compound  symmetry  theory  average nearest-neighbor distance around Ba (CN = 13) [Å]  average nearest-neighbor distance around Sr (CN = 13) [Å]
ordered Ba$_{0.25}$Sr$_{0.75}$PtIn$_2$  Cm, no. 8  GGA-PBEsol  3.465  3.437